Crystal & Space group & System & Theory & Remark & Result \\
\hline
Sb_S in free-standing monolayer 1T-HfS$_2$ & - & - & rev-vdW-DF2 & a lower bound, as the guest's own compounds aren't counted; not checked against measurements & uncharged-defect formation energy (Hf-rich, μ_Sb from solid Sb) 0.99 eV; uncharged-defect formation energy (S-rich, μ_Sb from solid Sb) 3.35 eV \\
loss of one H atom from adsorbed CHNH to the Cu(111) surface, leaving HCN* and H* & - & - & harmonic transition-state theory on rev-vdW-DF2 & this method missed its lab check on barriers & log10 k$_{fwd}$ (s⁻¹) at 200 °C 1.4; log10 k$_{fwd}$ (s⁻¹) at 300 °C 3.6; log10 k$_{fwd}$ (s⁻¹) at 400 °C 5.2; log10 of the reverse rate constant in s⁻¹ at 300 °C, per site at unit coverages 3.9 \\
α-quartz SiO2 & P3221 & B on Si's site next to N on O's site, charge +1, C1 symmetry, local vibrational mode: the 3rd highest of 3, shared by the defect's N and B, in a phonon gap & DFT (r2SCAN) & - & proportion of the vibrational mode's kinetic energy localised on the nitrogen of the defect 0.41; proportion of the vibrational mode's kinetic energy localised on the boron of the defect 0.30; KE(O)/KE(mode) for O at 1.33 Å from defect B (higher ratio of 2 such atoms) 0.08; fractional contribution to the mode's kinetic energy from the smaller contributor of 2 oxygen atoms 1.33 Å from the defect's boron 0.07; normalized kinetic energy distribution (KED) weight in the mode for a neighboring O atom 1.34 Å away from the defect's N 0.03; tilt of the defect N atom's oscillation direction away from the c-axis 39 degrees \\
AlH$_2$(CH$_3$)* → AlH$_2$* + CH$_3$* on Al-terminated RuAl(100) & - & - & harmonic transition-state theory on r2SCAN+rVV10//rev-vdW-DF2 & the same calculation in rev-vdW-DF2 missed its lab check on barriers & log10 k$_{fwd}$ (s⁻¹) at 200 °C -2.3; log10 k$_{fwd}$ (s⁻¹) at 300 °C 0.3; log10 k$_{fwd}$ (s⁻¹) at 400 °C 2.2; log10 of the reverse rate constant in s⁻¹ at 300 °C, per site at unit coverages 6.4; log10 of the reactive sticking coefficient at 300 °C 0.0 \\
rhombohedral antimony tritelluride & - & tantalum in an interstitial position ($\mathrm{Ta_{i}}$) & hybrid DFT (HSE06) & an unsure finite-size correction; a lower state may be missing; spin-orbit coupling matters here, and is left out; less sure for a partly filled d or f shell; a charge may not be stable; this method missed its lab check & (3+/1-) transition level above the valence band 0.27 eV; (3+/1-) transition level below the conduction band 0.16 eV \\
amorphous In-Zn-O with In:Zn = 1:3 & - & O atom (bonded to 1 In and 3 Zn at 1.97 to 2.08 Å), defect-free, quenched sample 4 & DFT (r2SCAN) & such values missed their lab check; a learned potential made the glass & ¹⁷O C_Q -2.13 MHz; EFG asymmetry parameter η 0.88 \\
Cu$_2$Al$_3$ & P$\bar{3}$m1, #164 & substitutional Cu on the Al sublattice paired with a single Al vacancy & DFT (PBEsol) & the same calculation in r2SCAN missed its lab check on diffusion in compounds; its lowest form is Cu vacancy plus 2 × Cu on Al's site & defect formation energy (effective), E$_f$^eff, for the on-stoichiometry crystal at 300 °C 0.24 eV \\
AlHMe2 adsorbed on bare Ru(0001) & - & coverage 0.99 per nm², intact & vdW-DF2 & the same calculation in r2SCAN+rVV10 missed its lab check; counts from the monomer, though the vapour can be largely dimers; at best metastable, as a reacted form is lower in r2SCAN+rVV10 & adsorption energy E$_{ads}$ (negative = exothermic) -1.81 eV \\
InGaZnO$_4$ (amorphous, low density, 5.53 g/cm³) & - & H on metal at an O vacancy holding two H (charge 0) & HSE06 on r2SCAN geometries & such values missed their lab check, which had only other elements; a learned potential made the glass; some sites aren't minima in HSE06; some sites include a lasting rearrangement of the glass & absolute ²H quadrupole coupling constant C_Q, averaged over 16 sites 0.069 MHz; ²H quadrupole coupling e²qQ/h (C_Q), smallest magnitude among 16 sites 0.041 MHz; ²H nuclear quadrupole coupling constant C_Q (absolute value, maximum over 16 sites) 0.088 MHz; ²H NQCC (C_Q) magnitude scatter (1σ, N = 16 sites) 0.012 MHz; size of the quadrupole coupling C_Q of ²H (mean over the 3 sites where it's bonded to 1 Ga and 1 Zn) 0.082 MHz; size of the quadrupole coupling C_Q of ²H (mean over the 3 sites where it's bonded to 1 In) 0.066 MHz \\
O3≡Si• dangling bond near the SiO$_2$/Si$_{0.75}$Ge$_{0.25}$(001) interface, with the Si$_{0.75}$Ge$_{0.25}$ pseudomorphically strained to Si & - & 3.6 Å into the amorphous SiO2 from interface 2, total charge 0, reaction: Si-Cl + H2O → Si-OH + HCl & hybrid DFT (HSE06) & one path at one site in one model; not checked against measurements & relative energy of the transition structure (zero: neutral passivated defect alone + gaseous H$_2$O) 1.21 eV; final-state energy minus the summed energies of the separate neutral passivated site and gas-phase H$_2$O molecule -0.13 eV \\
near-interfacial (V_O + NH) defect in a-SiO$_2$/a-InGaZnO$_4$ heterostructure model 2 & - & 1.7 Å into the amorphous SiO2 from interface 1 & DFT (r2SCAN) & one site in one model; a nearby site is lower; a lower state of another sort isn't counted; includes a wider rearrangement of the stack; not checked against measurements & binding energy (positive if bound) relative to a free NH radical, charge +1 before and after 5.35 eV \\
lanthanum-doped ZrO$_2$, monoclinic P21/c polymorph, 18.8% cation-site substitution, 4.69% of O sites vacant as compensation & - & stress-free, one quasi-random Zr26La6O61 cell & hybrid DFT (HSE06) & not checked against measurements & calculated band gap (counting any defect levels) 5.31 eV \\